First-principles data

HSE06 run on Hg2MgZnSe2Te2 (Pmm2), 1 + 1 superlattice finished: calculated bandgap energy = 0.83 eV